Computed values

1. monoclinic IrSrO4 (space group C2/c): r2SCAN, with HSE06's ε∞ static k value 12.7
2. tetragonal Y2Ge2O7: r2SCAN static k value 10.8
3. rocksalt BaO: r2SCAN0 static k value 43.9 [expt.: static permittivity = 34 (298 K)]
4. cubic Al2CaO4 (space group Fd-3m): r2SCAN static k value 9.5
5. rhombohedral Sr2NH (space group R-3m): r2SCANh static k value 17.4
6. defect chalcopyrite CdGa2Te4 (space group I-4): r2SCANh static k value 10.8
7. monoclinic VO5As (space group Cc): r2SCAN static k value 13.4
8. double perovskite TaAlSr2O6 (space group Fm-3m): r2SCANh static k value 22.7 [expt.: static permittivity = 12]
9. Ca4Ta2O9 (space group P21/c): HSE06 static k value 28.1 [expt.: Ca4Ta2O9 (phase not stated): static permittivity = 22 (ceramic, at microwave frequency)]
10. rhombohedral Bi3LiO6 (space group R3): r2SCANh static k value 29.9
11. orthorhombic In2BaTe4 (space group Cccm): r2SCAN static k value 11.3
12. Na2Pt(OH)6 (space group R-3): r2SCAN+rVV10 static k value 6.2